DFT results

HSE06 ΔSCF on r2SCAN geometries predicts that an O atom (neighbours Zn at 1.88 Å (which has 4 O), Zn at 1.99 Å (5 O), Zn at 2.03 Å (5 O), Zn at 2.13 Å (5 O)) in amorphous In-Zn oxide (In:Zn = 1:5) (defect-free, quenched sample 4) (remark: not checked against measurements; a learned potential made the glass) has a core-level O 1s binding-energy shift (relative to its element's mean in the defect-free film) of -0.55 eV.
HSE06 ΔSCF on r2SCAN geometries gives a pair made of substitutional La on the Al site and a Cu interstitial defect in α-Al2O3 (space group R-3c) (charge +1, atom: O with 3 Al at 1.81 to 1.86 Å and 1 La at 2.54 Å, 2.5 Å from the defect) (remark: such values missed their lab check) a core-level O 1s binding-energy shift (relative to the perfect crystal) of 0.15 eV.
HSE06 ΔSCF predicts that an O atom (bonded to 2 Si at 1.65 to 1.66 Å with an angle of 144°; 3.3 Å from the defect's centre; 2.8 Å into the amorphous SiO2 from the SiO2/HfO2 interface nearest the channel's lower face) at a Si dangling bond (backed by two Ge and one Si) with added S (charge -1; 0.2 Å into the Si0.75Ge0.25 from the Si0.75Ge0.25/SiO2 interface at the channel's lower face) in a stack of HfO2/SiO2/Si0.75Ge0.25(001) (channel strained to Si) (remark: atoms' shifts narrowly missed their lab check; one small model of the interface; the alloy is an ordered stand-in) has a core-level O 1s binding-energy shift (relative to the mean line inside the amorphous SiO2 on the channel's upper face without the defect) of -0.04 eV.
r2SCAN ΔSCF on HSE06 geometries predicts that an O atom (bonded to 2 Ga at 1.79 to 1.93 Å and 1 In at 2.15 Å; 4.6 Å from the defect's centre; 4.6 Å into the amorphous InGa3Zn2O8 from the interface) at an O vacancy (charge 0; 6.5 Å into the amorphous InGa3Zn2O8 from the interface) in a stack of a-Al2O3/a-InGa3Zn2O8 stack (remark: atoms' shifts narrowly missed their lab check; one small model of the interface; not converged with the cell's size) has a core-level O 1s binding-energy shift (relative to the mean line inside the amorphous InGa3Zn2O8 without the defect) of -0.57 eV.
HSE06 ΔSCF on r2SCAN+rVV10 geometries gives an O atom (bonded to S, and to Hf of the surface; one of 2 alike) of intact adsorbed MeSO3H on hydroxylated (-111) surface of monoclinic HfO2 with 2.3 terminal and 2.3 bridging OH groups per nm² (adsorption density 0.76 nm⁻²) (remark: not checked against measurements; at best metastable, as a reacted form is lower) a core-level O 1s binding-energy shift (relative to O bonded to S in gaseous MeSO3H) of 0.02 eV.
PBEsol ΔSCF on r2SCAN+rVV10 geometries gives an O atom (in CH3O3S; bonded to S) of the adsorbed product of the step OH* + MeSO3H → O3SMe* + H2O on hydroxylated anatase TiO2(001) at a terminal OH coverage of 4.7 nm⁻² (adsorption density 0.78 nm⁻²) (remark: not checked against measurements; the real surface's full reconstruction is left out; the product may have lower forms) a core-level O 1s binding-energy shift (relative to O bonded to S in gaseous MeSO3H) of -1.06 eV.
HSE06 ΔSCF predicts that an O atom (bonded to 1 H at 0.97 Å, 1 Ga at 1.90 Å and 1 In at 2.21 Å; bonded to the added H; 6.3 Å into the amorphous In3GaZn2O8 from the interface) at W on In's site with added H (charge +4; 4.5 Å into the amorphous In3GaZn2O8 from the interface) in a stack of a-HfO2/a-In3GaZn2O8 stack (remark: atoms' shifts narrowly missed their lab check; one small model of the interface; includes a wider rearrangement of the stack) has a core-level O 1s binding-energy shift (relative to the mean line inside the amorphous In3GaZn2O8 without the defect) of 2.74 eV.
HSE06 ΔSCF on r2SCAN geometries gives a pair made of substitutional Be on the Ga site and an O monovacancy in β-Ga2O3 (charge -1, on the O site with 3 Ga at 1.84 to 1.94 Å and the Ga site with 6 O at 1.94 to 2.07 Å, atom: O with 1 Be at 1.61 Å and 3 Ga at 1.88 to 2.14 Å, 1.6 Å from the defect) (remark: such values missed their lab check) a core-level O 1s binding-energy shift (relative to the same site in the perfect crystal) of -0.19 eV and a core-level O 1s binding-energy shift (relative to the mean over O's sites in the perfect crystal) of -0.09 eV.
HSE06 ΔSCF gives an O atom (bonded to 1 Si at 1.60 Å and 1 Zr at 2.00 Å with an angle of 102°; 2.3 Å from the defect's centre; 1.4 Å into the amorphous SiO2 from the interface) at interstitial H (charge -1; 2.5 Å into the amorphous SiO2 from the interface) in a stack of amorphous ZrO2 on amorphous SiO2 (remark: atoms' shifts narrowly missed their lab check; one small model of the interface) a core-level O 1s binding-energy shift (relative to the same atom without the defect) of -0.29 eV.
HSE06 ΔSCF gives an O atom (bonded to 4 Zr at 2.11 to 2.36 Å; 2.2 Å from the defect's centre; 5.9 Å into the amorphous ZrO2 from the interface) at an O vacancy (charge +1; spin moment 1 μB; 5.6 Å into the amorphous ZrO2 from the interface) in a stack of a-ZrO2/a-Al2O3 stack (remark: atoms' shifts narrowly missed their lab check; one small model of the interface; the mean of any spin-split line; includes a wider rearrangement of the stack) a core-level O 1s binding-energy shift (relative to the mean line inside the amorphous ZrO2 without the defect) of 0.57 eV.
PBEsol ΔSCF on r2SCAN geometries gives a pair made of substitutional Ge on the Y site and a H interstitial defect in cubic Y2O3 (space group Ia-3) (charge 0, on the Y site with 6 O at 2.28 Å, atom: O with 3 Y at 2.14 to 2.25 Å, 2.7 Å from the defect) (remark: such values missed their lab check) a core-level O 1s binding-energy shift (relative to the perfect crystal) of -0.63 eV.
r2SCAN ΔSCF gives an O atom (neighbours Ga at 1.82 Å (which has 4 O), Zn at 1.96 Å (4 O), Zn at 1.97 Å (4 O)) in a-GaZnO (Ga:Zn = 1:5) (no defects, quench #4) (remark: not checked against measurements; a learned potential made the glass) a core-level O 1s binding-energy shift (relative to its element's mean in the defect-free film) of -0.01 eV.